Computed values

MVS predicts that the MgCu2Se2 (11-20) surface (R-3m) (11.7 Å film) has an ionization potential of 5.17 eV.
LAK predicts that Ag2ClBr (Fmm2) (remark: doubtful: it includes the strain energy of another functional's geometry) has a formation energy of -0.71 eV/atom.